Calculations on the reaction [C2H3O2]* + Ru(EtCp)(NC4H4) → EtCp* + [C2H3O2]Ru(NC4H4) (Ru(EtCp)(NC4H4) = (ethylcyclopentadienyl)(pyrrolyl)ruthenium) at a full inhibitor layer of acetic acid (bound by AcOH + OH* → C2H3O2* + H2O; 3.4 per nm²) on a-SiO2 with a surface OH coverage of 4.1 per nm² (1.45 nm² cell) with rev-vdW-DF2//r²SCAN+rVV10 (remark: not checked against measurements; one patch of a glass that a learned potential made; the by-product is still bonded; the slab has a lower form) yield a reaction energy (from the separated reactants to an intermediate that still holds the by-product) of 1.64 eV.

Calculations on GaN (wurtzite), Sr content 12.5% and Ti content 12.5% of cation sites (stress-free, one quasi-random Ga36Sr6Ti6N48 cell) with r²SCAN+rVV10 (remark: not checked against measurements) yield a static permittivity perpendicular to c (at fixed strain) of 11.91 and a static permittivity along c (at fixed strain) of 13.47.

Calculations on the reaction Ir(C2H4)2(Cp)* → Ir(cyclo[CCHCHCHCH])(C2H4)2* + H* on Ir(211) with RPBE//rev-vdW-DF2 (remark: this method puts whole depositions too far uphill) yield a reaction energy (each species adsorbed separately) of -2.12 eV.

Calculations on tetrakis(dimethylamido)hafnium adsorbed on (0001) surface of β-Si3N4 with 6.0 OH and 6.0 NH groups per square nanometre (1.50 nm² cell) with transition-state theory on ωB97M-V//r²SCAN+rVV10 (remark: not checked against measurements; the slab has a lower form) yield a Arrhenius activation energy of molecular desorption (250 °C) of 0.96 eV, a log10 of the rate constant of molecular desorption in s⁻¹ (150 °C) of 9.2, a log10 of the rate constant of molecular desorption in s⁻¹ (250 °C) of 11.4 and a log10 of the rate constant of molecular desorption in s⁻¹ (350 °C) of 12.8.